Computed values

Formula	System	Method	Remark	Zr 3d5/2 binding energy shift relative to the substrate peak [eV]
pristine (-111) facet of m-ZrO2	surface Zr atom (bonded to 6 O, and to F of the adsorbate; 1.2 Å below the adsorbate-free surface's top heavy atom) beside intact adsorbed SF6, adsorbed at an areal density of 0.75/nm²	HSE06 ΔSCF on r²SCAN+rVV10 geometries	its lab check passed, but had no case like this; less sure for a transition metal in a compound	0.21